Simulation summary

DFT (LDA) run on CaAg2In (Fm-3m), at 6 GPa finished: V/N = 18.5 Å3/atom
HSE06+BSE run on Rb2HfFBr5 (I4mm, no. 107) finished: E_b (lowest direct exciton) = 1.295 eV, spectral position of the lowest-energy bright exciton = 3.376 eV, RI at 589 nm (incl. excitons) = 1.967
PET-MAD-S 1.6 (machine-learned potential) run on Ge2Sn4SiC (Amm2, no. 38) (remark: doubtful: the cell and its end members may not have kept one structure) finished: Ge2Si5C–Ge2Sn5C mixing energy (Amm2 endmembers as reference) = -4.804 meV atom⁻¹
DFT (r2SCAN) run on ottemannite (tin sesquisulfide), +1% uniaxial deformation along [010] finished: energy difference ΔE with respect to the unstrained lattice = 0.571 meV atom⁻¹, uniaxial normal stress (compression negative) = 0.732 GPa
DFT (r2SCAN) run on Sr4Bi2O (I4/mmm, no. 139) finished: formation enthalpy = -1.72 eV per atom
PET-MAD-S 1.6 (machine-learned potential) run on Mg4Zn2In (R-3m, no. 166) finished: formation enthalpy = -0.04 eV per atom
DFT-PBEsol run on Rb3Cr3SeS5 (Cm, no. 8) finished: total magnetic moment per atom = 0.75 μB per atom
r2SCAN+SOC run on ZrAgGa2 (P4/mmm, no. 123) finished: mean density of states in a window of roughly ±0.2 eV centred on E_F = 0.330 states/eV per atom
evGW0@r2SCAN run on MgHg2Zn3S6 (P3m1, no. 156), external pressure of 2 GPa finished: calculated VBM–CBM gap = 2.02 eV
r2SCAN+rVV10 run on Mg6TiO8 (Fm-3m, no. 225), -0.75% uniaxial deformation along [001] finished: V/N = 9.8 Å3/atom
DFT-PBEsol run on HfNbBN (R3m, no. 160) (remark: without LO-TO splitting) finished: maximum zone-center phonon frequency (no LO-TO splitting) = 701 cm⁻¹
optB86b-vdW run on dicobalt carbide (Pnnm, no. 58) finished: formation enthalpy = 0.04 eV per atom [measured: formation enthalpy 4 kcal/mol (orthorhombic, 298 K)]
DFT (r2SCAN) run on Ta5Rh (P4/mmm, no. 123), (001) plane strained biaxially by +2% finished: calculated VBM–CBM gap = 0.00 eV
hybrid DFT (HSE06) run on NaAlPH (P63mc) finished: lowest Γ-point phonon frequency excluding acoustic modes (imaginary reported as negative) = 79.04 cm⁻¹
rVV10 run on HfSTe (P3m1) finished: formation enthalpy = -1.21 eV per atom
DFT-PBEsol run on Ta4Nb2V (Cmmm, no. 65) finished: mean density of states in a window of roughly ±0.4 eV centred on E_F = 0.997 states/eV per atom, G_VRH = 56.62 GPa, VRH Young's modulus = 155.0 GPa, max. Γ phonon freq. (computed cell) = 336.0 cm⁻¹, Ta4V3–Ta4Nb3 mixing energy (P6/mmm endmembers as reference) = 4.256 meV atom⁻¹, Poisson's ratio (Hill) = 0.369
hybrid DFT (HSE06) run on Hf3Ta2NbC6 (P-3m1, no. 164), lattice parameters set to Ti3Ta2NbC6 values finished: calculated VBM–CBM gap = 0.00 eV
MACE-MPA-0 (machine-learned potential) run on Pt7Ni (Fm-3m, no. 225) finished: V/N = 15.2 Å3/atom
DFT-PBEsol run on Heusler HfPd2Sn (Fm-3m) finished: mean density of states in a window of roughly ±0.2 eV centred on E_F = 0.404 states/eV per atom, average v_F = 5.191 10⁵ m/s, elastic stiffness coefficient c11 = 164.2 GPa, elastic stiffness coefficient c12 = 170.8 GPa, elastic stiffness coefficient c44 = 72.05 GPa
DFT (r2SCAN) run on silicon carbide (Imm2, no. 44), (001) plane strained biaxially by +3% finished: maximum distance from Si to its first-shell neighbors = 1.958 Å, strain perpendicular to the (001) plane = -1.253 %
evGW@r2SCAN run on chalcopyrite zinc tin arsenide, (001) plane strained biaxially by +1% finished: calculated VBM–CBM gap = 0.55 eV [measured: unstrained ZnSnAs2 (I-42d): band gap 0.7 eV]
DFT-PBEsol run on Au4In7Pd (P-43m, no. 215) finished: formation enthalpy = -0.20 eV per atom
hybrid DFT (HSE06) run on vanadium tetraphosphide (C2/c, no. 15), (100) plane strained biaxially by -2.4% finished: lowest Γ-point phonon frequency excluding acoustic modes (imaginary reported as negative) = 108.9 cm⁻¹
DFT (LDA) run on Lu2AgSn (Fm-3m, no. 225) finished: mean density of states in a window of roughly ±0.2 eV centred on E_F = 0.999 states/eV per atom, average v_F = 3.127 10⁵ m/s